{"compound": "CsCl-type IrAl(110) roughened by 0.25 monolayer of its own atoms on random lattice sites", "system": "mean of 2 samples, 101 Å² surface cell", "method": "PBEsol + SOC + Boltzmann transport", "remark": "the same calculation in r2SCAN missed its lab check on pure metals; a wider cell would probably scatter more", "diffuseness 1 - p of electron scattering (share of drift momentum lost, 0 if specular)": 0.424, "added resistivity times thickness per surface of a thick film (averaged over current directions) [μΩ cm nm]": 18.40, "added resistivity times thickness per surface of a thick film (current along [001]) [μΩ cm nm]": 16.46, "added resistivity times thickness per surface of a thick film (current along [1-10]) [μΩ cm nm]": 20.26}
{"compound": "O/Cu(111) (fcc Cu) at 7.9 O atoms/nm² after random deposition and annealing", "system": "mean of 2 realizations, slab cross-section 89 Å²", "method": "PBEsol + Boltzmann transport", "remark": "the same calculation in r2SCAN missed its lab check", "diffuseness 1 - p of electron scattering (share of drift momentum lost, 0 if specular)": 0.739, "added resistivity times thickness per surface of a thick film [μΩ cm nm]": 8.54}
{"compound": "Si/Rh(111) (fcc) with one Si adatom per cell", "system": "surface cell area 100 Å²", "method": "LAK + Boltzmann transport", "remark": "the same calculation in r2SCAN missed its lab check", "diffuseness 1 - p of electron scattering (share of drift momentum lost, 0 if specular)": 0.781, "added resistivity times thickness per surface of a thick film [μΩ cm nm]": 4.04, "diffuse-scattering cross-section per defect [Å²]": 12.7, "rise in resistivity times thickness over the clean surface's, scaled to one defect per nm² [μΩ cm nm]": 0.66}
{"compound": "hcp Ru(11-20) with 7.5 F atoms per nm², deposited at random and annealed", "system": "mean of 2 samples, 80 Å² surface cell", "method": "LAK + Boltzmann transport", "remark": "the same calculation in r2SCAN missed its lab check", "diffuseness 1 - p of electron scattering (share of drift momentum lost, 0 if specular)": 0.768, "added resistivity times thickness per surface of a thick film (averaged over current directions) [μΩ cm nm]": 5.90, "added resistivity times thickness per surface of a thick film (current along [0001]) [μΩ cm nm]": 3.18, "added resistivity times thickness per surface of a thick film (current along [1-100]) [μΩ cm nm]": 8.62}
{"compound": "clean, flat fcc Ir(111) surface", "system": "surface cell area 102 Å²", "method": "PBEsol + SOC + Boltzmann transport", "remark": "the same calculation in r2SCAN missed its lab check", "diffuseness 1 - p of electron scattering (share of drift momentum lost, 0 if specular)": 0.495, "added resistivity times thickness per surface of a thick film [μΩ cm nm]": 3.08, "diffuseness 1 - p of electron scattering (share of drift momentum lost, 0 if specular) (before relaxation)": 0.497, "added resistivity times thickness per surface of a thick film (if it were fully diffuse) [μΩ cm nm]": 6.23}
{"compound": "bcc W(100) with an ordered adlayer of one O atom per primitive surface cell", "system": "primitive surface cell", "method": "PBEsol + SOC + Boltzmann transport", "remark": "the same calculation in r2SCAN missed its lab check; the bare face reconstructs in a wider cell; the layer's order was imposed; the layer has no moiré or disorder to scatter from", "diffuseness 1 - p of electron scattering (share of drift momentum lost, 0 if specular)": 0.319, "added resistivity times thickness per surface of a thick film [μΩ cm nm]": 6.45}
{"compound": "Si-terminated C54 TiSi2(010) with one adsorbed N atom per cell", "system": "cut with its top layer 0.72 Å above the next (Ti) layer, 163 Å² surface cell, with a the shortest axis and c the longest", "method": "PBEsol + Boltzmann transport", "remark": "the same calculation in r2SCAN missed its lab check on pure metals; the bare face reconstructs in this cell", "diffuseness 1 - p of electron scattering (share of drift momentum lost, 0 if specular)": 0.650, "added resistivity times thickness per surface of a thick film (averaged over current directions) [μΩ cm nm]": 12.60, "added resistivity times thickness per surface of a thick film (current along [100]) [μΩ cm nm]": 11.04, "added resistivity times thickness per surface of a thick film (current along [001]) [μΩ cm nm]": 14.23, "diffuse-scattering cross-section per defect [Å²]": 37.2, "rise in resistivity times thickness over the clean surface's, scaled to one defect per nm² [μΩ cm nm]": 7.21}